Computed values

According to r2SCAN, wurtzite gallium(III) nitride [P6₃mc] has a calculated Kane energy at the minimum direct band gap of 11.46 eV.
According to PBEsol, titanium rhodium nitride (Ti₄RhN₂) [I4/mmm] has a bulk modulus of 225 GPa.
According to r2SCAN, alpha-V₃S has a bulk modulus of 213 GPa.
According to HSEsol, lanthanum beryllium oxide (La₂BeO₄) [Pnma] has a net spin moment of 0.00 μ_B/atom.